Calculated properties

| Formula | Space group | Functional | net magnetic moment μ [Bohr magnetons per atom] |
|---|---|---|---|
| LiBiMnBr6 | P-31c | r2SCAN+U+rVV10 | 0.0 |
| La$_{2}$Ni$_{3}$PtGe$_{4}$ | P$\bar{4}$m2, no. 115 | r²SCAN | 0.1 |
| MgCoGe$_{2}$O$_{6}$ | P$\bar{1}$, no. 2 | r2SCAN+U | 0.0 |
| MnF$_{5}$ | P2$_{1}$, no. 4 | r2SCAN+U+rVV10 | 0.3 |
| Ti$_{4}$MoIn$_{3}$ | P4/mmm, no. 123 | r²SCAN | 0.0 |
| Ca$_{2}$RuO$_{4}$ | Cmce, no. 64 | r²SCAN | 0.3 |
| BaFeRhP$_{2}$ | I$\bar{4}$m2, no. 119 | r²SCAN | 0.0 |
| RbBaUS4 | I4mm | r2SCAN+rVV10 | 0.0 |
| Cs$_{2}$CuCdCl$_{6}$ | I4/mmm, no. 139 | r2SCAN+U+rVV10 | 0.0 |
| Sc2TiAl3 | Imma | r²SCAN | 0.0 |
| K4HgNp3O12 | Im-3m | r²SCAN | 0.0 |
| EuAcAl$_{3}$O$_{7}$ | P2$_{1}$, no. 4 | r²SCAN | 0.6 |
| Ti$_{3}$TaMn$_{4}$ | Pmmm, no. 47 | r²SCAN | 0.3 |
| ScCo$_{6}$Ga$_{5}$ | Cmmm, no. 65 | r²SCAN | 0.0 |
| Li$_{4}$CoGeO$_{6}$ | C2, no. 5 | r2SCAN+U | 0.1 |
| NiSc2TiO6 | R3 | r2SCAN+U | 0.0 |
| monoclinic Ga₂UCl₆ | P2₁/c, No. 14 | r2SCAN+U | 0.2 |
| PuTa4O12 | I4/mmm | r²SCAN | 0.0 |
| Ba$_{3}$Cr$_{2}$TaO$_{9}$ | Ama2, no. 40 | r2SCAN+U | 0.0 |
| Sc$_{4}$CoRu$_{3}$ | I4/mmm, no. 139 | r²SCAN | 0.0 |
| Li$_{3}$CuU$_{2}$Se$_{6}$ | P$\bar{1}$, no. 2 | r²SCAN | 0.3 |
| AgScPaS$_{4}$ | Imma, no. 74 | r²SCAN | 0.0 |
| CoGa2Br6Cl2 | C2/m | r2SCAN+U+rVV10 | 0.0 |
| CsAgPuCl6 | P-31c | r2SCAN+U | 0.4 |
| Ca2FeNi3As4 | P-4m2 | r²SCAN | 0.0 |
| Mn$_{2}$TaTe$_{3}$ | P2$_{1}$/m, no. 11 | r2SCAN+rVV10 | 0.0 |
| Sc3MgAl | Cmcm | r²SCAN | 0.2 |
| La$_{14}$Co$_{3}$Au$_{6}$ | P3m1, no. 156 | r²SCAN | 0.0 |
| Ba6Y3Cu6Co3O22 | P2/m | r2SCAN+U | 0.2 |
| CaYCu | I4mm, no. 107 | r²SCAN | 0.1 |
| LaYCo$_{4}$P$_{4}$ | P4/mmm, no. 123 | r²SCAN | 0.3 |
| Rb2TlNiF6 | R-3 | r2SCAN+U | 0.0 |